Simulation summary

amorphous InGaZnO4 with a low mass density of 5.53 g cm⁻³, O atom (bonded to 1 In, 1 Ga and 2 Zn; to 1 In, 1 Ga and 1 Zn without the defect; 3.95 Å from the defect) at an O vacancy (charge +2; the missing O was bonded to 1 In and 3 Zn; nearest metals Zn at 2.1 Å, In at 2.2 Å, Zn at 2.7 Å, Zn at 2.8 Å and Ga at 3.3 Å) | LAK on r²SCAN geometries (remark: such values missed their lab check; a learned potential made the glass) | ¹⁷O QCC (C_Q) -2.48 MHz